According to LDA, In substituting for Al in Zn3Al (I4/mmm) (1 in 8) has a density of states within about 0.4 eV of the Fermi level of 0.319 states/eV per atom.

According to r2SCAN+SOC, a (110)-oriented surface of Mg2Nb2O7 (C2/m) (film thickness 10.4 Å) (remark: doubtful: it includes the strain energy of another functional's geometry) has a surface energy of 0.71 J/m².

At the SCAN+rVV10 level, a (11-20)-oriented surface of Bi2CaO6 (P-31m) (film thickness 11.1 Å) shows an electron affinity of 6.27 eV.

According to PET-OMat-S (machine-learned potential), a neutral Mn vacancy in Mn2PtNi5 (Pbam) (32-atom cell, from the pure elements) has a defect formation energy of 2.22 eV.

According to PBEsol, the neutral C vacancy in zinc-blende tin monocarbide (periodic cell with 32 atoms) (remark: doubtful: the moment doesn't fit the electron count, so bands are partly filled on this k-mesh) has a net spin moment of the cell of 0.663 μB and a largest spin moment on one atom of 0.049 μB.

At the MS1 level, the (10-10) surface of TlNO2 (P3121) (15.9 Å film) (remark: doubtful: the cells may differ in a second way, such as a distortion that only some of them made, so their differences needn't come from the stated change) shows an electron affinity of 3.12 eV.

According to MACE-MPA-0 (machine-learned potential), NbW2Mo (Immm) has an energy of formation of -0.07 eV per atom.

According to HSE06, ordered CsRbTe0.75Se0.25 (I4mm) has a calculated band gap of 2.60 eV.

At the PBEsol level, an Au-on-Si substitution in Heusler Co2MnSi (Fm-3m) (doped with 25% gold) shows a lattice constant a of 5.619 Å, a mean distance from the doped site to its 8 nearest neighbours of 2.547 Å and a change in volume per atom of 3.244 %.

At the N12-SX level, a (100)-oriented surface of AlBaGa (P4/nmm) (film thickness 4.4 Å) shows an ionization potential of 2.58 eV.

According to PBEsol, a (100)-oriented surface of silver antimony disulfide (Pnma) (film thickness 6.2 Å) has a surface energy of 0.37 J/m².

At the r2SCAN level, an As-on-Te substitution (site 2 of 4) in ordered Cd0.8Zn0.2S0.2Te0.8 (Cm) (substituted fraction x = 1/12) shows a lattice constant a of 7.670 Å, a lattice constant b of 4.436 Å, a lattice constant c of 18.56 Å, a mean distance from the doped site to its 4 nearest neighbours of 2.491 Å and a change in volume per atom of -1.669 %.

According to TASK, a Rb-on-K substitution in Ir2K3O6 (R-3) (substituted fraction x = 1/12) has a calculated widest gap near the Fermi level of 0.292 eV and a calculated gap between filled and empty levels of 0.066 eV.

According to HSE06, a Zr-on-Ca substitution in Al5CaRh (P4/mmm) (substituted fraction x = 1/4) has a density of states within about 0.4 eV of the Fermi level of 0.245 states/eV per atom.

According to AM05, Br2Cl4Cs2Ge (I4/mmm) has an elastic constant C33 of 14.05 GPa, an elastic constant C44 of 6.32 GPa, a Poisson's ratio (Hill average) of 0.260, a longitudinal speed of sound in a polycrystal of 2.220 km/s, a transverse speed of sound in a polycrystal of 1.264 km/s and an elastic Debye temperature of 130.7 K.

At the PBEsol level, Hf3Ni2Si4 (C2/m) shows an elastic Debye temperature of 421.7 K.